Computed values

DFT (PBEsol) gives Co6Fe3AlIn2 (Immm) a formation energy referenced to the Fm-3m phases of Co2FeAl and Co2FeIn of 5.289 meV per atom, a VRH Poisson's ratio of 0.317, a longitudinal sound speed in the polycrystalline material of 5.832 km/s, a polycrystalline transverse sound velocity of 3.019 km/s and a Debye temperature (elastic) of 436.9 K.